When Cd$_2$SeS in Cm, #8 is calculated with vdW-DF-cx (remark: doubtful: it includes the strain energy of another functional's geometry), the CdSe–CdS mixing energy (P63mc endmembers as reference) is 5.698 meV/atom.